{"formula": "LiIn₂F₇ (lithium indium fluoride)", "sg": "Aem2, No. 39", "xc": "r2SCAN", "density ρ [g/cm³]": 4.01, "decomposition energy ΔEd (compound minus competing phases) [meV per atom]": 25, "cohesion energy [eV per atom]": 4.12}
{"formula": "PtICl", "sg": "Pc, No. 7", "xc": "r2SCAN+rVV10", "density ρ [g/cm³]": 7.35, "cohesion energy [eV per atom]": 3.30}
{"formula": "Li11Mn5SbO18", "sg": "Fdd2", "xc": "r2SCAN+U", "density ρ [g/cm³]": 4.14, "decomposition energy ΔEd (compound minus competing phases) [meV per atom]": 23}
{"formula": "PdPt₂S₆ (palladium platinum sulfide)", "sg": "P3̄1m, No. 162", "xc": "HSE06+D3", "density ρ [g/cm³]": 7.65, "decomposition energy ΔEd (compound minus competing phases) [meV per atom]": 64}